DFT results

formula	system	method	remark	result
Ru(0001) slab with an ordered (2×2) overlayer of O adatoms in threefold hcp positions (¼ monolayer)	surface Ru atom (bonded to 9 Ru, and to O and C of the adsorbate; 1.2 Å below the adsorbate-free surface's top heavy atom; one of 2 alike) beside reacted Cr(CO)6 (split into C5CrO5 (on Ru) and CO (on Ru)), coverage 0.99 per nm²	r²SCAN ΔSCF on r²SCAN+rVV10 geometries	its lab check passed, but had no case like this; other products may be lower	core-level Ru 3d5/2 binding energy (from the Fermi level, calibrated to one measured line) 279.82 eV; core-level Ru 3d5/2 binding-energy shift (relative to the substrate's own line) -0.18 eV; initial-state part of the Ru 3d5/2 shift (relative to the substrate's own line) -0.16 eV; final-state (screening) part of the Ru 3d5/2 shift (relative to the substrate's own line) -0.02 eV
clean RuAl(110) surface	surface Ru atom (bonded to 6 Al and 4 Ru, and to F of the adsorbate; level with the adsorbate-free surface's top heavy atom) beside adsorbed atomic F, coverage 1.00 per nm²	r²SCAN ΔSCF on r²SCAN+rVV10 geometries	its lab check passed, but had no case like this; its calibration, in a metal, may not carry over	core-level Ru 3d5/2 binding energy (from the Fermi level, calibrated to one measured line) 278.52 eV